- Mn3Co (#123): PBEsol (remark: doubtful) magnetization M 1.44 μ_B/atom
- Sr4CrFeO6 (#12): HSE06 (remark: not the ground state; doubtful: the run may have ended in a false, metastable or unconverged electronic or spin state) magnetization M 0.50 μ_B/atom